Density: calculated and measured

Cu3WO6 (Pa-3)
- expt.: 6620 kg/m³, or 6.62 g/cm³
- calculated, DFT (r2SCAN): 6.69 g/cm³
- calculated, hybrid DFT (HSE06): 6.6 g/cm³
- calculated, r2SCAN+U: 6.64 g/cm³

β-PbO2 (P42/mnm)
- expt.: 9.375 g/cm³ (β, single crystal)
- expt.: 9.37 g/cm³ (298 K)
- expt.: 9.38 g/cm³ (tetragonal)
- calculated, DFT (r2SCAN): 9.387 g/cm³
- calculated, DFT-PBE: 8.926 g/cm³
- calculated, hybrid DFT (HSE06): 9.55 g/cm³
- calculated, DFT-PBEsol: 9.307 g/cm³
- calculated, r2SCAN+rVV10: 9.49 g/cm³

K2NaMoF6 (Fm-3m)
- expt.: 3.2 g/cm³ (elpasolite, powder)
- calculated, r2SCAN+U: 3.37 g/cm³
- calculated, DFT (r2SCAN): 3.39 g/cm³
- calculated, DFT-PBE: 3.2 g/cm³

OsF6 (Pnma)
- expt.: 5.1 g/cm³ (orthorhombic)
- calculated, r2SCAN+rVV10: 5.48 g/cm³